DFT results

Cu2HfBr6 in #148 by RS-DDH -> calculated E_gap 3.4 eV
AgGaSeTe in I212121 by TPSSh -> calculated smallest direct gap 1.084 eV
CaCd2Zn2Te5 in #160, uniaxial strain ∥ [0001]: -0.75% by PET-MAD-S 1.6 (machine-learned potential) (remark: without LO-TO splitting) -> top zone-centre optical mode 232 1/cm
ScSbSe in #139, in the ScAsSe lattice by hybrid DFT (HSE06) (remark: doubtful: the k-mesh, or the interpolation on it, may be too coarse) -> density of states within about 0.2 eV of the Fermi energy 0.041 states/eV per atom
MgZn2As2 in #164, in the MgZn2P2 lattice by evGW0@r2SCAN -> calculated E_gap 0.8 eV
TaNbCo4Al6 in #139, biaxially strained by +1% in the (100) plane by optB86b-vdW -> density of states within about 0.4 eV of the Fermi energy 0.539 states/eV per atom, elastic strain energy 2.254 meV atom⁻¹, half-trace of the in-plane stress tensor (compression negative) 2.800 GPa
Cd4Zn2Se3STe2 in #5 by hybrid DFT (HSE06) -> ρ 5.417 g/cm3, mean nearest-neighbour (NN) spacing 2.571 Å, lattice parameter a 6.079 Å, lattice parameter b 18.33 Å, cell length c 6.078 Å, conventional unit cell angle β 90.20 deg
Ba2Co3IrCu2 in #6 by hybrid DFT (HSE06) -> density of states within about 0.4 eV of the Fermi energy 0.372 states/eV per atom, spin polarization near the Fermi level -14.13 %, maximum site-projected spin moment 2.106 Bohr magnetons
GeC in #187, biaxially strained by -2% in the (0001) plane by GFN1-xTB (tight binding) (remark: without LO-TO splitting) -> top zone-centre optical mode 923 1/cm
CuRh3 in #123, in the IrRh3 lattice by DFT-PBEsol -> phonon-limited in-plane resistivity ρ_ab at 300 K 6.412 μΩ·cm, c-axis resistivity due to electron-phonon scattering at 300 K 8.159 μΩ·cm, dimensionless electron–phonon coupling λ_el-ph 0.228, electronic mean free path at T = 300 K 9.556 nm
Pt3Pd in #139, biaxially strained by -1.5% in the (001) plane by DFT (r2SCAN) (remark: without LO-TO splitting) -> top zone-centre optical mode 201 1/cm
orthorhombic PdSi by PBEsol+DMFT -> calculated E_gap 0.0 eV; vs lab value: band gap = 0 eV (B31, a metal, no gap)
ZrTiCu2Si4 in #99 by HSE03 -> atomic volume 15 A^3/atom
TlGaSSe in #12 by rVV10 (remark: without LO-TO splitting) -> top zone-centre optical mode 282 1/cm
AgGaP2Se2S4 in #1 by PET-OMat-S+D3(BJ) (machine-learned potential) -> G_H 13.75 GPa, VRH Young's modulus 35.53 GPa, highest phonon frequency at q = 0 for the cell used in the calculation 534.8 1/cm, mixing enthalpy with respect to C2 AgGaP2S6 and C2 AgGaP2Se6 2.886 meV atom⁻¹, Poisson's ratio (Voigt–Reuss–Hill average) 0.293
RbNaMgO2 in #15, under 20 GPa by HSE12 -> calculated E_gap 6.2 eV
MnAlGe in #107 by DFT (r2SCAN) -> min. optical phonon freq. at Γ (imag. as negative) 226.9 1/cm
KC2N2I in C2/m by SCAN+rVV10 -> calculated E_gap 4.5 eV
LaCoNiAs2 in #119 by MACE-MPA-0 (machine-learned potential) -> bulk modulus B_0 101 GPa
Pd2InAl in #123 by hybrid DFT (HSE06) -> formation energy per atom -0.9 eV atom⁻¹
LiHfRhSi in #216 by DFT (r2SCAN) -> lattice parameter a 6.115 Å, ρ 9.189 g/cm3, mean nearest-neighbour (NN) spacing 2.648 Å
Al4NP3 in R3m by DFT-PBEsol (remark: without LO-TO splitting) -> top zone-centre optical mode 679 1/cm
Mg2CdO3 in #71 by DFT (LDA) -> calculated E_gap 1.8 eV
Li2YO6I in #148, under 8 GPa by DFT (r2SCAN) -> atomic volume 11 A^3/atom